Simulation summary

| Compound | Method | Remark | Energy barrier for the hop [eV] |
|---|---|---|---|
| Ge(Si3+ site)-O-Si3+ migration pathway of fluorine in Si(110)/SiO<sub>2</sub> interface structure D (system charge -1, across #14, Si-O-Si = 139 deg) | HSE06 | the structure didn't stay intact | 1.51 |
| phosphorus migrating along Si⁰-Si²⁺-O (entry 30, with 2.35 Å Si-Si bond and 138° Si-O-Si angle) at the model E interface between (110) silicon and SiO<sub>2</sub> | PET-MAD (a learned potential) | - | 1.39 |
| single Li atom moving along the O–Si⁴⁺–O linkage around site no. 30 (θ(Si–O–Si) = 153°, 157°) at the model B Si(001)–SiO<sub>2</sub> interface with +1.0% applied strain and a total charge of +1 | r2SCAN (VASP, relaxed, arrangements: 3, test path: True) | - | 0.32 |
| S migration along Si³⁺–O–Si³⁺ at the Si(110)/SiO<sub>2</sub> interface (model A, across site 29, Si–O–Si angle 150°) | HSE06 | - | 0.56 |
| Ge hopping along O-Si⁴⁺-O at a Si(001)/SiO2 interface, model A (around 17: Si-O-Si 142° and 165°) at +0.1% strain | HSE06 (VASP, on relaxed structures, spin orbit: False) | - | 0.86 |
| Si migration along O-Si⁴⁺-O at the Si(110)/SiO<sub>2</sub> interface under +3.2% strain (model A, around site 8, Si-O-Si angles 129° and 153°) | r2SCAN (CP2K, relaxed, force limit: 0.02) | - | 0.49 |
| oxygen migration along the O–Si⁴⁺–O path in a-SiO<sub>2</sub> (model D, site 60, Si–O–Si angles 127° and 130°) | PET-MAD (a learned potential) | - | 2.10 |
| elementary Si diffusion step via N-O-Si(4+) in Si(110)/SiO<sub>2</sub> interface structure A with -0.1% applied strain (substitutional N at the Si(3+) position, crossing 1, 125° Si-O-Si angle) | HSE06 (VASP, on relaxed structures, arrangements: 3, mesh: 1, relaxer: hse06, test path: True) | - | 4.01 |
| Se migration along the Si⁰-Si²⁺-O path at the Si(110)/SiO<sub>2</sub> interface (model C, entry 10, Si-Si bond length 2.40 Å, Si-O-Si bond angle 135°) | HSE06 (CP2K, on relaxed structures, arrangements: 3, test path: True) | - | 1.71 |
| Si⁰→Si³⁺→O hop of arsenic in model C of the Si(110)/SiO<sub>2</sub> interface (entry 40: Si-Si distance 2.34 Å, Si-O-Si angle 140°) | HSE06 (CP2K, on relaxed structures, spin orbit: False) | - | 1.46 |
| H diffusion hop along the P_O–Si⁴⁺–O path in a-SiO<sub>2</sub> (model E, around site 31, ∠Si–O–Si = 120° and 120°) | HSE06 (VASP, on a learned potential's structure, fock grid: Normal) | - | 2.55 |
| F migration in charge state -1 along the Si⁰–Si²⁺–O path at the Si(001)/SiO<sub>2</sub> interface (model A, entry 22, Si–Si bond length 2.38 Å, Si–O–Si bond angle 139°) | HSE06 (CP2K, on relaxed structures, auxiliary basis: admm-tz2p, mesh: 1, test path: True) | - | 0 |
| interfacial Sb in -0.5%-strained Si(001)/SiO<sub>2</sub> (hop path Si⁰→Si³⁺→O, model A, entry #1: r(Si–Si) = 2.39 Å, θ(Si–O–Si) = 118°) | HSE06 (VASP, on a learned potential's structure, mesh: 2, spin orbit: False) | - | 1.26 |
| Cu in charge state +1 migrating along O-Si⁴⁺-O in amorphous SiO<sub>2</sub> (model B, around site 70, Si-O-Si angles 132° and 141°) | HSE06 (VASP, on relaxed structures, arrangements: 3, mesh: 1, relaxer: hse06, test path: True) | - | 0.0100 |